rock salt Al0.75Sc0.25N with Mg on 8.33% of the cation sites and Ti on 8.33% of the cation sites, stress-free, one quasi-random Al28Sc12Ti4Mg4N48 cell / r²SCAN+rVV10 (remark: not checked against measurements) / lattice constant a 4.207 Å
reaction CH₂CCH(CH₂)O* + O* → CH₂CH(O)CCH* + OH* on the Rh(100) surface / r²SCAN+rVV10//rev-vdW-DF2 (remark: the same calculation in rev-vdW-DF2 missed its lab check; a lower path, on which other bonds change too, may exist) / activation barrier from the separately adsorbed reactants 1.17 eV
WS₂, struck W lattice atom, 2H polytype, 6-fold S-coordinated, 150-atom supercell at 0 K, r2SCAN+rVV10 lattice constants, recoil ~3° off a bond axis, pointing towards that neighbour, 3° from the nearest bond direction, 130° from the c axis, impact parameter 0.1 Å to the S atom 2.4 Å ahead / r²SCAN molecular dynamics / greatest kinetic energy of any other atom (after a recoil of 29.7 eV) 10.3 eV
amorphous In-Ga oxide (In:Ga = 2:1), O atom (bonded to 3 In and 1 Ga; 2.78 Å from the defect) at an O vacancy holding one H (charge +1; as H on metal; the missing O was bonded to 2 In and 1 Ga; nearest metals Ga at 1.9 Å, In at 2.1 Å, In at 2.4 Å, Ga at 3.0 Å and In at 3.1 Å) / LAK on r²SCAN geometries (remark: such values missed their lab check; a learned potential made the glass) / quadrupole coupling C_Q of ¹⁷O 2.34 MHz
α-AlF₃(011̄2) with an added AlF₃ monomer, ligand transfer F* + BCl3 → Cl* + BFCl2, which hands Cl to the added Al atom (originally bonded to 5 F; already with 1 Cl in place of as many F), lateral cell area of 1.92 nm² / transition-state theory on RPBE//r²SCAN+rVV10 (remark: r2SCAN+rVV10 missed its lab check on barriers; a higher saddle may lie on the way; the barrier may be largely the molecule's release from another site; the saddle may be that of another motion) / log10 of the rate of crossing the barrier in s⁻¹ (from the gas at 1 Torr, per free site, 150 °C) -15.8 / log10 of the rate of crossing the barrier in s⁻¹ (from the gas at 1 Torr, per free site, 250 °C) -12.5 / log10 of the rate of crossing the barrier in s⁻¹ (from the gas at 1 Torr, per free site, 350 °C) -10.2
the reaction CH3OH* → CH3* + OH* on Mo(110) precovered with 2.3 (Cp) per nm², 1.75 nm² cell / rev-vdW-DF2 (remark: this method missed its lab check on clean surfaces' barriers) / activation barrier from the adsorbed reactant 0.99 eV / reverse activation barrier from the separately adsorbed products 2.87 eV
gaseous BCl3(SMe2), name: trichloro(dimethyl sulfide)boron / binary-encounter-Bethe (BEB) theory on G0W0 levels//ωB97X-D3(BJ) (remark: not checked against measurements) / electron-impact ionization rate coefficient (Maxwellian electrons, kT = 2 eV) 4.8e-16 m³/s / electron-impact ionization rate coefficient (Maxwellian electrons, kT = 3 eV) 4.3e-15 m³/s / electron-impact ionization rate coefficient (Maxwellian electrons, kT = 5 eV) 3e-14 m³/s / electron-impact ionization rate coefficient (Maxwellian electrons, kT = 10 eV) 1.6e-13 m³/s
bare monoclinic HfO2(-111), F atom (bonded to Hf of the surface) of reacted CF2 (split into CF (on Hf and O) and F (on Hf)), coverage 0.76 per nm² / PBEsol ΔSCF on r²SCAN+rVV10 geometries (remark: not checked against measurements; other products may be lower) / core-level F 1s binding-energy shift (relative to F bonded to C in gaseous CF2) -6.54 eV
anatase (TiO₂), substitutional Al on the Ti site, total spin moment of 1 μB in the 0 charge state and 0 μB in the -1 charge state / DFT-HSE06 (remark: the same atoms are lower as another defect; the host also self-traps holes; from an extrapolated curve; such barriers missed their lab check, and real ones can be far lower) / classical capture barrier from the configuration-coordinate curves (hole capture at charge -1) 0.04 eV / Marcus capture barrier (hole capture at charge -1) 0.06 eV
a-In–Ga–Zn–O with cation ratio In:Ga:Zn = 2:1:3, Zn atom (bonded to 4 O; 2.87 Å from the defect) at an O vacancy holding two H (charge +2; as one H on metal and a hydroxyl; the missing O was bonded to 3 In and 1 Zn; nearest metals In at 2.0 Å, Zn at 2.3 Å, In at 2.4 Å, In at 2.8 Å and Zn at 2.8 Å) / DFT-r2SCAN (remark: not checked against measurements; a learned potential made the glass; without the cell's charged background, about 0.2 eV higher per unit of positive charge; with the core hole its sign may differ) / initial-state Zn 1s binding-energy shift (relative to its element's mean in the defect-free film) 0.51 eV / initial-state Zn 1s binding-energy shift (relative to the same atom without the defect) 0.07 eV
intermediate in the aqueous cleavage of the Si-H bond of SiH2(SiH3)-H (a cluster model of silicon) by OH⁻ with N(CH3)4⁺, 3 further explicit waters, etchant at 1 mol/L, its parts already together, associative path; at this point: adduct / ωB97M-V/SMD//B3LYP-D4 / Si-H Wiberg bond order (bond to the leaving group) 0.76 / intrinsic atomic orbital charge on the central Si 0.54 e / intrinsic atomic orbital charge on the leaving H -0.30 e / Si-O Wiberg bond order (new bond) 0.36
ZrSiO₄ in I4₁/amd, vacancy on the O sublattice adjacent to substitutional Y on the Zr site, charge 0, spin 1/2, about Cs symmetry, nucleus: Si with 3 O at 1.61 to 1.62 Å, with the most spin / r²SCAN on HSE06 geometries (remark: this charge is never the stable one; the isotropic part lacks core polarization) / isotropic ²⁹Si hyperfine coupling a -556 MHz / axial ²⁹Si hyperfine coupling b (A∥ = a + 2b) -42.7 MHz
transition state of the gas-phase protolysis Co(EtCp)2 + HCOOH → Co(EtCp)(HCOO) + EtCpH, doublet path; EtCpH: 1-ethylcyclopentadiene / ωB97X-D3(BJ) / Co-C distance (breaking bond) 2.20 Å / Co-C Mayer bond order (breaking bond) 0.96 / H-O distance (breaking bond) 1.21 Å / H-O Mayer bond order (breaking bond) 0.46 / Co-O distance (forming bond) 1.96 Å / Co-O Mayer bond order (forming bond) 0.47
O vacancy with added N near the amorphous SiO₂/amorphous InGaZnO₄ interface (model 2), 0.5 Å into the a-SiO₂ from interface 2 / DFT-HSE06 (remark: one site in one model; includes a wider rearrangement of the stack; this method missed its lab check) / transition level above valence band of amorphous InGaZnO4 (+3/+2) 1.23 eV
α-quartz SiO2 in P3221, Ga on Si's site next to Mg on Si's site, charge 0, spin 1/2, about C1 symmetry, nucleus: Ga with 4 O at 1.74 to 2.21 Å, part of the defect, 3.55 Å from the atom with the most spin / DFT-HSE06 (remark: the isotropic part lacks core polarization) / isotropic ⁶⁹Ga hyperfine coupling a -0.47 MHz / axial ⁶⁹Ga hyperfine coupling b (A∥ = a + 2b) 0.33 MHz
O vacancy in a-InGaZnO₄ (quench rate 3 K/ps), structure 1, 168 atoms per cell / HSE06 + transition-state theory with r²SCAN prefactors (remark: a learned potential made the glass; not checked against measurements) / log10 of the diffusivity's Arrhenius prefactor in cm²/s (charge +2, 100 to 400 °C) -0.5
SiGe (F-43m) with S replacing 3.12% of the Si atoms (7.3×10²⁰ cm⁻³), ordered alloy, periodic dopants (q = 0, site sym. -43m), undoped r2SCAN cell, w/o SOC / DFT-r2SCAN (remark: not checked against measurements; another form is close in energy, and other methods may prefer it; its carriers are neither clearly free nor bound) / energy of the conduction valley at L relative to the band edge (undoped host) 0.421 eV
gas-phase reaction Ta(NH₂)I₄ + NH₃ → Ta(NH₂)₂I₃ + HI / ωB97X-D3(BJ) / Ta-I distance (reacting bond in the first reactant) 2.67 Å / Ta-I Mayer bond order (reacting bond in the first reactant) 1.12 / Hirshfeld charge on the Ta in the first reactant 0.44 e / H-N distance (reacting bond in the second reactant) 1.01 Å / H-N Mayer bond order (reacting bond in the second reactant) 1.00
the aqueous cleavage of the Ge-Ge bond of GeH2(GeH3)-GeH3 (a cluster model of germanium) by OH⁻, no further explicit waters, etchant at 1 mol/L, associative path / ωB97M-V/SMD//B3LYP-D4 (remark: this method missed its lab check; with so few waters the separated reactants lie too high, so the etchant seems too reactive) / electronic energy of the reactant complex relative to the separated reactants -7.3 kJ/mol / electronic energy of the first transition state relative to the separated reactants (Ge-O forms) 15.0 kJ/mol / electronic energy of the first intermediate relative to the separated reactants (adduct) 10.8 kJ/mol / electronic energy of the second transition state relative to the separated reactants (Ge-Ge breaks) 40.7 kJ/mol / electronic energy of the second intermediate relative to the separated reactants (with the bond broken and a new group on the center) -3.2 kJ/mol / electronic energy of the third transition state relative to the separated reactants (H transfer) 53.8 kJ/mol
Si, F in an interstitial position adjacent to a substitutional Pt atom, total magnetization (μB): 0 for q = +1, 1 for q = 0, metastable minimum for q = 0 / DFT-r2SCAN (remark: it has rearranged away from the named sites; such values missed their lab check) / relaxation energy (charge +1, from the geometry of charge 0) 0.07 eV / Huang Rhys factor (charge +1, from the geometry of charge 0) 4.5 / effective phonon energy (charge +1, along the +1/0 configuration coordinate) 15 meV / relaxation energy (charge 0, from the geometry of charge +1) 0.03 eV / Huang Rhys factor (charge 0, from the geometry of charge +1) 2.5 / effective phonon energy (charge 0, along the +1/0 configuration coordinate) 13 meV
gas-phase protolysis MoHCp2F + HF → MoCp2F2 + H2 / ωB97X-D3(BJ) / reaction entropy at 298 K and 1 bar -28.7 J/(mol K) / zero-point contribution to the reaction enthalpy -12.9 kJ/mol
Al-O bond breaking by H2O in the water-solvated Al(OH)F(H₂O)-OAl(OH)₂(H₂O) cluster model of Al₂O₃, +3 explicit H2O, pure H2O, hydrolysis / r²SCAN-D4/SMD//B3LYP-D4 (remark: this method missed its lab check; the change with temperature is unreliable; the metal has fewer neighbors than in many solids, so may react far more easily than its film; the metal may hold too few waters; ωB97M-V's barriers on metals are below measured ones; forms with a further bridge, which can be much lower, were left out) / log10 of the Eyring rate per bond in s⁻¹ (80 °C, in pure water) 6.7 / log10 of the Eyring rate per bond in s⁻¹ (160 °C, in pure water) 7.7
θ-Al₂O₃ in C2/m, interstitial Sb diffusion, path: the lowest for long-range travel along one line, charge -1 / DFT-PBEsol (remark: not checked against measurements) / lowest principal value of the saddle's elastic dipole less the ground state's orientation average (positive if it expands the crystal) -3.6 eV / middle principal value of the saddle's elastic dipole less the ground state's orientation average (positive if it expands the crystal) 3.5 eV / highest principal value of the saddle's elastic dipole less the ground state's orientation average (positive if it expands the crystal) 12.3 eV
a-In–Ga–Zn–O with cation ratio In:Ga:Zn = 1:4:1, Ga atom (neighbours O at 1.82, 1.86, 1.89 and 1.94 Å; nearest metal In at 3.01 Å; 1.73 Å from the defect) at an O vacancy (charge +2; the missing O was bonded to 3 Ga; nearest metals Ga at 1.7 Å, Ga at 2.3 Å, Ga at 2.3 Å, Ga at 3.4 Å and Ga at 3.6 Å) / LAK ΔSCF on r²SCAN geometries (remark: not checked against measurements; a learned potential made the glass; without the cell's charged background, about 0.2 eV higher per unit of positive charge) / core-level Ga 2p binding-energy shift (relative to its element's mean in the defect-free film) 0.40 eV
Sn5 cluster adsorbed on monolayer MoSe₂, unreacted with the surface / rev-vdW-DF2 (remark: the same calculation in r2SCAN+rVV10 missed its lab check) / energy of the heaped or upright form less the flat-lying form -0.71 eV
ZrC in Fm3̄m, vacancy-assisted Os migration, substitutional on the C site, paired with V_C / DFT-r2SCAN (remark: not checked against measurements) / solute-vacancy binding energy (positive if they attract) 0.63 eV
reaction NiCp(NO)* → Ni(Cp)* + NO* on Si-terminated NiSi2(111) precovered with 15.6 Si per nm², simulation cell of 1.15 nm² in the surface plane / rev-vdW-DF2 (remark: this method puts whole depositions too far uphill; the surface itself rearranges) / reaction energy (each species adsorbed separately) -0.16 eV
CuBr(110) slab, reaction Cu* + pyridine(g) → Cu(py)* (py = pyridine) at a top Cu atom (originally bonded to 3 Br), lateral cell area of 1.78 nm² / r²SCAN+rVV10 (remark: not checked against measurements; the whole slab distorted, so it may not be the real surface) / reaction energy of the ligand's uptake -1.14 eV
Na₂Si₂O₅ (amorphous), one N2 molecule, deepest energy well in a single cell, centered 2.44 Å from the closest atom of the undisturbed matrix, with a closest contact of 2.48 Å between N and Na / PBE0-D3(BJ) on r²SCAN+rVV10 geometries (remark: not checked against measurements; a learned potential made the glass) / solution energy (from the free gas, negative if bound) -0.03 eV
substitutional N_O near the interface of SiO₂ on a Si₃N₄ substrate, d = 0.3 Å from interface 2 into a-Si₃N₄, local coordination 2 × Si / DFT-HSE06 (remark: one site in one model; shallow levels aren't counted) / stable charge with the Fermi level at the VBM of amorphous Si3N4 1 e / stable charge with the Fermi level at the CBM of amorphous Si3N4 -1 e
wurtzite BeO, vacancy on the O sublattice adjacent to substitutional B on the Be site, charge state +1 / DFT-r2SCAN (remark: such values missed their lab check) / initial-state O 1s binding-energy shift from the perfect crystal (mean over 3 atoms 2.0 Å from the defect's centre) 1.56 eV / initial-state O 1s binding-energy shift from the perfect crystal (mean over 6 atoms 2.8 Å from the defect's centre) 0.68 eV / initial-state O 1s binding-energy shift from the perfect crystal (mean over 3 atoms 3.3 Å from the defect's centre) 0.64 eV
aniline adsorbed on fluorinated hexagonal La2O3(0001), with 15.0 F per nm², 0.83 intact molecules per nm² / r²SCAN+rVV10 (remark: not checked against measurements; one of several forms of this termination; the surface is metastable, as it has a lower form) / adsorption energy (negative if bound) -1.21 eV